wurtzite AlN (P63mc), B on Al's site next to O on N's site, charge 0, spin 1/2, about Cs symmetry, nucleus: Al with 4 N at 1.88 to 1.94 Å, 3.25 Å from the atom with the most spin; HSE06 (remark: the isotropic part lacks core polarization); principal ²⁷Al hyperfine value (smallest in size): 71.4 MHz; principal ²⁷Al hyperfine value (middle in size): 71.5 MHz; principal ²⁷Al hyperfine value (largest in size): 81.3 MHz